When monoclinic sodium hydroxide(010) (15.2 Å slab) is calculated with r2SCAN+D3(BJ) (remark: doubtful: it includes the strain energy of another functional's geometry), the E_surf is 0.65 J/m². We ran PBE on Ga substituting for Cd in spinel CdAl2O4 [Fd-3m] (1 in 8) (remark: doubtful) and found that its total spin magnetic moment of the cell is 0.094 Bohr magnetons and its maximum site-projected spin moment is 0.001 Bohr magnetons. When the (110) surface of Ni2AuSn [Fm-3m] (6.5 Å film) is calculated with PBE (remark: doubtful: it includes the strain energy of another functional's geometry), the E_surf is 0.91 J/m². When Nb2GeS(010) [Imm2] (6.9 Å slab) is calculated with PBEsol, the E_surf is 2.43 J/m². We ran PBEsol on a neutral Cs vacancy in Cs2RbI3 [I4/mmm] (30-atom cell, from the pure elements) and found that its energy of formation is 4.44 eV. When a neutral vacant sulfur site (VS) (site 3 of 4) in ordered Hg0.25Zn0.75S [Pm] (biaxial ε∥ = +2% in (010) (parent hex. {11-20}), 32 atoms per cell, pure-element chemical potentials) is calculated with PBEsol, the energy of formation is 3.83 eV. When a neutral vacant yttrium site (VY) in Na3CaYSe4 [P-43m] (36-atom cell, μi = μi(pure element)) is calculated with PET-OMat-S (machine-learned potential), the energy of formation is 7.55 eV. When a neutral vacant lead site (VPb) (8-fold site) in orthorhombic lead hafnate [Pbam] (periodic cell with 40 atoms) is calculated with PBEsol, the mean outward relaxation of the nearest neighbours around the defect is 0.170 Å and the max. displacement of host atoms is 0.479 Å. When N substituting for O (3-fold site) in ZnWO4 [P2/c] (12.5% N) is calculated with PBE, the total spin magnetic moment of the cell is 1 Bohr magnetons and the maximum site-projected spin moment is 0.272 Bohr magnetons. When hexagonal close-packed palladium(10-10) (14.1 Å slab) is calculated with PBEsol, the average DOS within approximately ±0.2 eV of the Fermi level is 2.079 states/eV per atom. We ran PBEsol on an arsenic-for-germanium substitution (AsGe) (site 1 of 2) in ordered Ge0.4Sn0.6 [C2/m] (on 1 of 12 sublattice sites) and found that its energy of substitution is 0.24 eV. When D019 Ni3Sn is calculated with PBEsol, the heat of formation is -0.23 eV per atom. As measured, it has a formation enthalpy of -99.6 kJ/mol (LT, 298 K, nominal composition Ni0.74Sn0.26, tin solution calorimetry).